First-principles data

compound & symmetry & case & method & remark & specific surface energy [J m-2] \\
\hline
(ClF2)(PF6) & P-1 & (011) surface & r²SCAN+rVV10 & may be polar & 0.3 \\
Hf2 Pt3 Ti1 Zn3(120) slab & Pnma, orthorhombic & - & r2SCAN & - & 1.7 \\
ZnAlNOF6 & Pnma & (011) surface & r²SCAN+rVV10 & - & 0.6 \\
TmPd2Sn & Fm-3m & (211) surface & r2SCAN & - & 1.3 \\
Ga3 N4 Zn2(010) slab & Pbam, orthorhombic & - & r2SCAN & - & 1.0 \\
F12 S2 Si1(211) slab & Pnnm, orthorhombic & - & r²SCAN+rVV10 & - & 0.3 \\
As1 Sb1 Se3(011̄3) slab & P3m1, trigonal & - & r²SCAN+rVV10 & - & 0.3 \\
Au8 Ga14 K1(0001) slab & P3̄m1, trigonal & - & r²SCAN+rVV10 & - & 0.6 \\